Calculations on an adlayer of SiH3 on Sc/Si-terminated ScSi(010) (axes c < a < b) (1.16 nm² cell) with rev-vdW-DF2 yield a work function Φ at 0.9 nm⁻² of 3.61 eV, a mean Bader partial charge summed over each adsorbate, at 0.9 adsorbates per square nanometer of -0.69 e, a work function Φ at 1.7 nm⁻² of 3.90 eV, a mean Bader partial charge summed over each adsorbate, at 1.7 adsorbates per square nanometer of -0.88 e, a work function Φ at 2.6 nm⁻² of 4.35 eV and a mean Bader partial charge summed over each adsorbate, at 2.6 adsorbates per square nanometer of -0.75 e. Calculations on an adlayer of NH2 on the Al termination of Al3Ta(110) (simulation cell of 1.4 nm² in the surface plane) with rev-vdW-DF2 yield a work function Φ at 0.7 nm⁻² of 3.76 eV, a mean Bader partial charge summed over each adsorbate, at 0.7 adsorbates per square nanometer of -0.89 e, a work function Φ at 2.9 nm⁻² of 3.08 eV, a mean Bader partial charge summed over each adsorbate, at 2.9 adsorbates per square nanometer of -0.91 e, a work function Φ at 4.3 nm⁻² of 2.76 eV and a mean Bader partial charge summed over each adsorbate, at 4.3 adsorbates per square nanometer of -0.93 e.